Simulation summary

PBEsol on HSE06 geometries gives a substitutional Cu atom (Cu_Ge) in α-germanium (at the measured lattice, charge -1, spin 1, about C3v symmetry, nucleus: Ge with 4 Ge at 2.45 to 2.46 Å, 3.96 Å from the atom with the most spin, mean of 6 alike) (remark: the ground state is unsure; probably depends on the cell's size; sensitive to the k-mesh; rough, as it's sensitive to the k-mesh; the isotropic part lacks core polarization) an isotropic ⁷³Ge hyperfine coupling a of -3.52 MHz and an axial ⁷³Ge hyperfine coupling b (A∥ = a + 2b) of -0.94 MHz.

DFT-HSE06 predicts that C on O's site next to Nb on Hf's site in monoclinic HfO2 in P21/c (charge +2, spin 1/2, on the O site with 3 Hf at a mean 2.08 Å, about C1 symmetry, nucleus: O with 1 C at 1.40 Å, 1 Nb at 2.19 Å and 2 Hf at 2.23 to 2.24 Å, 1.4 Å from the atom with the most spin) has a net p spin on the atom (in its PAW sphere) of 0.050 electrons.

r²SCAN+rVV10 gives a top Al atom (originally bonded to 3 F and 3 O) carrying 3 CF3COO (the surface has 3 F fewer) on fluorine-passivated α-Al2O3(0001) with 10.2 fluorine atoms per nm² (after surface restructuring, in a cell of 1.37 nm²) (remark: a state may be metastable; the surface has many rebuilt forms, and lower ones may exist) a Bader charge of the Al atom of 2.62 e, a total Bader charge of the ligands of -2.61 e, an outward displacement of the Al atom of 0.43 Å, a length of the Al atom's shortest bond to the surface of 1.82 Å and a number of the Al atom's remaining bonds to the surface of 3.

DFT-HSE06 gives a substitutional Sb impurity at the La site (Sb_La) in hexagonal lanthanum sesquioxide in P-3m1 (charge +1, spin 1/2, about C3v symmetry, nucleus: O with 1 Sb at 1.99 Å and 3 La at 2.44 to 2.45 Å, 1.99 Å from the atom with the most spin) (remark: this charge is never the stable one) a net p spin on the atom (in its PAW sphere) of -0.006 electrons.

r²SCAN with semicore states predicts that a Zn atom (bonded to 4 O at 1.93 to 2.07 Å) in a-InZnO (In:Zn = 2:1) (sample 3, generated by quenching, no defect introduced) (remark: such values missed their lab check; a learned potential made the glass) has a quadrupole coupling C_Q of ⁶⁷Zn of 27.1 MHz.

LAK on r²SCAN geometries gives an In atom (bonded to 6 O; to 5 O without the defect; 3.91 Å from the defect) at an O vacancy (charge +2; the missing O was bonded to 1 In and 2 Ga; nearest metals Ga at 1.8 Å, In at 1.9 Å, Ga at 2.9 Å, Ga at 3.2 Å and In at 3.7 Å) in amorphous In-Ga oxide (In:Ga = 1:1) (remark: such values missed their lab check, which had only other elements; a learned potential made the glass) a quadrupole coupling C_Q of ¹¹⁵In of -197 MHz.

DFT-PBEsol gives a single platinum adatom at the B-type step edge, with its triangular microfacet, on hafnium (0001) an energy at the step's foot relative to the terrace of -0.418 eV.

rev-vdW-DF2//r²SCAN+rVV10 gives α-MoO3(010) (initially bare) at a coverage of 7.0 HF/nm² (1.29 nm² surface cell) (remark: a rebuilt layer, which a real surface needn't reach; the slab may be too thin) a shift of the vacuum level from the unmodified surface (against the potential deep in the slab) of -0.48 eV.